compound & case & method & remark & result \\
\hline
clean (100) surface of MgO & reaction Mg(HCOO)* + HCOOH(g) → Mg(HCOO)2* + H* (on O) at a top Mg atom (originally bonded to 5 O), 1.41 nm² surface cell & ωB97M-V//r2SCAN+rVV10 & not checked against measurements; a state may be metastable & ligand uptake energy (negative = exothermic) -0.84 eV \\
Si dangling bond with three Si back-bonds in the near-interface region of Si(001) covered by HfO$_{2}$ & 0.6 Å into the Si from interface 1, the upper (001) face of Si against HfO2, total charge 0, reaction: Si-H → bare Si + H in a nearby bond & HSE06 + transition-state theory with a kT/h prefactor & one path at one site in one model; this method missed its lab check & order of magnitude, log10(k/s⁻¹), of the forward rate with zero-point vibrational energy correction at 125 °C -16.5; order of magnitude, log10(k/s⁻¹), of the forward rate with zero-point vibrational energy correction at 400 °C -4.3 \\
[CoCl$_{2}$(OH)(H$_{2}$O)$_{3}$] (solvent: water) & octahedral structure, 2S + 1 = 1 & B3LYP-D4/C-PCM with no outer waters & a closed shell was kept, though an open one is lower & highest normal-mode frequency (harmonic) 3796 cm⁻¹ \\
reaction W((CH3)3CN)2(CH3NCH2)(N(CH3)2)* → W((CH3)3CN)2(N(CH3)2)* + CH3NCH2* on W(110) & - & RPBE//rev-vdW-DF2 & the barrier may be too low, as DFT didn't follow the whole path; an earlier saddle may be higher & barrier height from the adsorbed reactant to the transition state 0.20 eV \\
amorphous HfO2 with 6.7 OH per nm² & surface O atom (bonded to H and Hf, and to Mo of the adsorbate; 0.1 Å below the adsorbate-free surface's top heavy atom) beside intact adsorbed MoO2Cl2, coverage 0.84 per nm² & r2SCAN+rVV10 & one small patch, and a learned potential made the glass & O-H bond distance 0.96 angstrom; O-Hf bond distance 2.12 angstrom; r(O_surf–Mo_ads) 2.27 angstrom \\
polar o-HfO$_{2}$ with 3.12% of the cations replaced by Ca and 1.56% of the O sites left vacant as compensation & biaxially strained (+3%) (111) film, single Hf$_{31}$CaO$_{63}$ SQS, coherent polarization reversal through the tetragonal structure & r2SCAN+rVV10 & the tetragonal structure is no minimum here, so the path may pass by others & mean displacement of the anion sublattice relative to the cation sublattice 0.445 angstrom; effective charge of an anion over its travel -1.93 e \\
germanium (100)-(2×1) surface with one SH group and one hydrogen atom per dimer and the groups lined up on one side of the row & band of the bend of SH bonded to Ge (4 modes per cell), cell area 1.3 nm² & DFT-PBEsol & - & intensity-weighted ⟨ν̃_harm⟩ 705 cm⁻¹ \\
gas-phase dissociation dmbd⁺ → CH3C(CH2)CCH2⁺ + CH3 & parent molecule: 2,3-dimethyl-1,3-butadiene & ωB97M-V//ωB97X-D3(BJ) & not checked against measurements & D(0 K) 2.66 eV \\